a vertical heterostructure of one HfSe2 monolayer on one polar α-In2Se3-type Ga2Se3 monolayer (cells: 1×1 on 1×1, strained to fit: polar layer, polar-layer dipole: away from HfSe2, contact side: sixfold (CN = 6)) was studied in HSE06-D3(BJ) on r2SCAN+rVV10 geometries (remark: not checked against measurements), where its electrostatic potential step (vacuum above minus below) equals -1.328 V.
a vertical heterostructure of one GaSe monolayer on one polar α-In2Se3-type Al2Se3 monolayer (GaSe (1×1) on the four-coordinate face of the polar monolayer (1×1), the latter strained to match and polarized toward the interface) was studied in rev-vdW-DF2 (remark: not checked against measurements), where its electrostatic potential step (vacuum above minus below) equals 1.647 V.
single-layer AgBiP2S6 with the CuInP2S6 structure (relaxed from a polar starting point, upward polarization) was studied in HSE06 on r2SCAN+rVV10 geometries (remark: not checked against measurements; it has no polar well), where its electrostatic potential step (vacuum above minus below) equals 0.023 V.
Within optB86b-vdW, monolayer Bi2Se3 on a polar monolayer of α-In2Se3 (1×1 on 1×1 cells, the polar layer strained to fit, the polar layer's dipole towards Bi2Se3, which lies on its fourfold side) (remark: not checked against measurements) is found to have an electrostatic potential step (vacuum above minus below) of 1.104 V.
monolayer GaSe-type AlSe on a polar monolayer of CuInP2Se6 (√3×√3 on 1×1 cells, rotated by 30°, the polar layer strained to fit, the polar layer's dipole towards GaSe-type AlSe, which lies on its side with the Cu) was studied in optB86b-vdW (remark: not checked against measurements), where its electrostatic potential step (vacuum above minus below) equals 0.317 V.